Simulation summary

At the PBEsol level, tetragonal Cd1 Hg1 S8 Si2 Tl4 (space group P-42m) shows a harmonic average of the effective mass of holes over crystal directions of 0.743 m0 and a 50th-percentile optical transition energy of 4.554 eV.